Simulation summary

clean AlN(101̄0), O atom (in C5H7O2; bonded to C, and to Al of the surface; O-C 1.41 Å, O-surface Al 1.76 Å) of reacted acetylacetone (enol) (split into C5H7O2 (on Al and N) and H (on N)), adsorbed at an areal density of 1.08/nm²; HSE06 ΔSCF on r2SCAN+rVV10 geometries (remark: not checked against measurements; other products may be lower); core-level O 1s binding-energy shift (relative to O bonded to C in gaseous Hacac): -1.89 eV
layer of (100)-oriented o-Hf₀.₅Zr₀.₅O₂ with an amorphous SiO₂ underlayer, O atom (bonded to 2 Zr at 2.04 to 2.25 Å and 2 Hf at 2.24 to 2.28 Å; 2.3 Å from the defect's centre; 2.4 Å into the orthorhombic Hf0.5Zr0.5O2 from the interface) at an O vacancy (charge 0; 3.0 Å into the orthorhombic Hf0.5Zr0.5O2 from the interface) in a stack; HSE06 ΔSCF (remark: atoms' shifts narrowly missed their lab check; one small model of the interface; the alloy is an ordered stand-in); core-level O 1s binding-energy shift (relative to the same atom without the defect): 0.00 eV
Al-doped HfO2/SiO2 on Si(001), O atom (bonded to 2 Si at 1.62 to 1.63 Å with an angle of 125°; 2.5 Å into the amorphous SiO2 from the SiO2/HfO2 interface nearest the channel's upper face) in a stack; PBEsol ΔSCF on HSE06 geometries (remark: atoms' shifts narrowly missed their lab check; one small model of the interface); core-level O 1s binding-energy shift (relative to the mean line inside the amorphous SiO2 on the channel's upper face): 0.27 eV; initial-state part of the O 1s shift (relative to the mean line inside the amorphous SiO2 on the channel's upper face): 0.27 eV; final-state (screening) part of the O 1s shift (relative to the mean line inside the amorphous SiO2 on the channel's upper face): 0.00 eV
a-InGaZnO₄ (low density, 5.53 g/cc), O atom (neighbours Zn at 1.93 Å (which has 4 O), Zn at 2.01 Å (4 O), In at 2.17 Å (5 O), In at 2.43 Å (5 O)), no defects, quench #1; LAK ΔSCF on r2SCAN geometries (remark: not checked against measurements; a learned potential made the glass); core-level O 1s binding-energy shift (relative to its element's mean in the defect-free film): 0.07 eV
amorphous oxide of In and Zn in the atomic ratio 1:5, O atom (neighbours Zn at 1.95 Å (which has 4 O), Zn at 2.04 Å (5 O), Zn at 2.05 Å (4 O), Zn at 2.11 Å (4 O); 1.92 Å from the defect) at an O vacancy (charge +2; the missing O was bonded to 4 Zn; nearest metals Zn at 1.9 Å, Zn at 2.0 Å, Zn at 2.1 Å, Zn at 2.5 Å and Zn at 2.9 Å); LAK ΔSCF on r2SCAN geometries (remark: not checked against measurements; a learned potential made the glass; without the cell's charged background, about 0.2 eV higher per unit of positive charge); core-level O 1s binding-energy shift (relative to its element's mean in the defect-free film): 0.72 eV
SiO2 on Si(001) (model 3), O atom (bonded to 2 Si at 1.61 to 1.68 Å with an angle of 134°; 3.3 Å from the defect's centre; 0.8 Å into the amorphous SiO2 from the interface) at a Si dangling bond (backed by three Si) (charge -1; 0.6 Å into the Si from the interface) in a stack; r2SCAN ΔSCF on HSE06 geometries (remark: atoms' shifts narrowly missed their lab check; one small model of the interface); core-level O 1s binding-energy shift (relative to the mean line inside the amorphous SiO2 without the defect): -1.68 eV
amorphous SiO₂ with a surface Si-CH₃ density of 4.1 nm⁻², O atom (in a molecule with no bond to the surface; bonded to C and Hf) of intact adsorbed Hf(MeCp)2Me(OMe), adsorbed at an areal density of 0.69/nm²; r2SCAN ΔSCF on r2SCAN+rVV10 geometries (remark: not checked against measurements; one small patch, and a learned potential made the glass); core-level O 1s binding-energy shift (relative to O bonded to C and Hf in gaseous Hf(MeCp)2Me(OMe)): -0.79 eV; initial-state part of the O 1s shift (relative to O bonded to C and Hf in gaseous Hf(MeCp)2Me(OMe)): -0.23 eV; final-state (screening) part of the O 1s shift (relative to O bonded to C and Hf in gaseous Hf(MeCp)2Me(OMe)): -0.56 eV
amorphous multicomponent oxide with In, Ga and Zn cations in a mole ratio of 5:1:3, O atom (neighbours In at 2.04 Å (which has 5 O), In at 2.04 Å (5 O), In at 2.13 Å (6 O); 2.35 Å from the defect) at an O vacancy (charge +2; the missing O was bonded to 3 In and 1 Zn; nearest metals In at 2.3 Å, In at 2.7 Å, Zn at 2.7 Å, In at 2.8 Å and In at 3.4 Å); LAK ΔSCF on r2SCAN geometries (remark: not checked against measurements; a learned potential made the glass; includes a lasting rearrangement of the glass; without the cell's charged background, about 0.2 eV higher per unit of positive charge); core-level O 1s binding-energy shift (relative to its element's mean in the defect-free film): -0.48 eV